Calculated properties

At the optB88-vdW//rev-vdW-DF2 level, adsorbed (CH$_3$)$_3$CNH$_2$ on Pt(111) (remark: the same calculation in rev-vdW-DF2 missed its lab check) shows an adsorption energy (negative if bound) of -1.61 eV and a formation energy (against CH4(g), NH3(g) and H2(g)) of 0.99 eV. According to r2SCAN+rVV10//rev-vdW-DF2, NH$_3$* on Mo(321) with C5H5 preadsorbed at 2.4 nm⁻² (1.67 nm² cell) (remark: the same calculation in rev-vdW-DF2 missed its lab check on clean surfaces; the layer has a lower arrangement that the search missed) has an adsorption energy (negative if bound) of -0.77 eV. At the rev-vdW-DF2 level, Co(tmeda)Cl2 adsorbed on Si-terminated CoSi2(111) (tmeda: tetramethylethylenediamine) (remark: this method missed its lab check; some starts fell apart, so it may be short-lived) shows an adsorption energy (negative if bound) of -2.35 eV and a formation energy (against Co(s), CH4(g), NH3(g), HCl(g) and H2(g)) of 2.80 eV. According to RPBE//rev-vdW-DF2, AlF adsorbed on Al-terminated Ni2Al3(10-11) (remark: the same calculation in rev-vdW-DF2 missed its lab check) has an adsorption energy (negative if bound) of -1.98 eV and a formation energy (against Al(s), HF(g) and H2(g)) of -1.92 eV. At the rev-vdW-DF2 level, RhCl(CO)$_2$ adsorbed on Rh(111) already carrying 11.9 Al adatoms per square nanometre (1.01 nm² cell) (remark: this method missed its lab check on clean surfaces; a bond is so stretched that an adsorbate may be little more than its pieces; an adsorbed state may be short-lived; it may split as it lands; the search may have missed a lower arrangement of the layer) shows an adsorption energy (negative if bound) of -4.12 eV and a change in adsorption energy from the clean surface (positive if weaker) of -0.54 eV. According to rev-vdW-DF2, CH$_3$CH$_2$OH adsorbed on the (111) surface of Ir precovered with 2.5 Me-amd per nm² (1.61 nm² cell, Me-amd: N,N'-dimethylacetamidinate) (remark: this method missed its lab check on clean surfaces) has an adsorption energy (negative if bound) of -0.79 eV. According to HSE06-D3//r2SCAN+rVV10, Ti(NMe2)4 adsorbed on Si(110), with one H on each top Si atom (coverage 0.80 per nm², intact) (remark: not checked against measurements) has an adsorption energy (negative if bound) of -0.68 eV. At the optB88-vdW//rev-vdW-DF2 level, Si$_3$H$_8$ adsorbed at 2.9 CH$_2$CHCH$_2$ nm⁻² precoverage on the Ni-terminated δ-Ni$_2$Si(100) surface (axes b<a<c) (1.05 nm² cell) (remark: the same calculation in rev-vdW-DF2 missed its lab check on clean surfaces; the layer rearranges into a higher form than its reference, and a lower one may exist; an adsorbate has partly split; it may split as it lands) shows an adsorption energy (negative if bound) of -1.89 eV and a change in adsorption energy from the clean surface (positive if weaker) of 1.32 eV.